DFT results

Ga4Ca5SrAs8 (space group C2, monoclinic) was studied in GGA-PBEsol, where its volume per atom equals 24.2 Å³/atom.